[LAK on r2SCAN geometries] amorphous InGaZnO4, O atom (of a hydroxyl; neighbours Zn at 1.99 Å (which has 4 O), In at 2.18 Å (6 O), Zn at 2.31 Å (5 O); H at 0.978 Å; 0.98 Å from the defect) at interstitial H (charge +1; as a hydroxyl; nearest metals Zn at 2.3 Å, In at 2.5 Å, Zn at 2.6 Å, Ga at 2.6 Å and Zn at 2.8 Å) (remark: such values missed their lab check; a learned potential made the glass): quadrupole coupling C_Q of ¹⁷O = -6.66 MHz, field-gradient asymmetry η = 0.67